an O vacancy with added N near the interface of amorphous Al2O3 on amorphous InGaZnO4, 5.1 Å into the amorphous Al2O3 from interface 2
functional: HISS
remark: one site in one model; includes a wider rearrangement of the stack; a lower structure may be missing; not checked against measurements
dissociation energy for release of a free N atom, defect charge q = +2 in both initial and final states: 1.37 eV
energy gain on capture of a free N atom (positive if bound), Fermi level at the a-InGaZnO₄ conduction band minimum: 3.35 eV

O-deficient site (V_O) with added N close to the a-SiO₂/a-InGaZnO₄ interface, distance from interface 1 into the amorphous SiO₂: 1.6 Å
functional: HISS
remark: one site in one model; not checked against measurements
dissociation energy for release of a free N atom, defect charge q = 0 in both initial and final states: 5.62 eV
dissociation energy for release of a free N atom, EF = E_VBM of a-InGaZnO₄: -0.61 eV
binding energy Eb referenced to an isolated N atom, positive for a bound state, for the Fermi level at the middle of the amorphous InGaZnO₄ band gap: 1.60 eV
energy gain on capture of a free N atom (positive if bound), Fermi level at the a-InGaZnO₄ conduction band minimum: 6.23 eV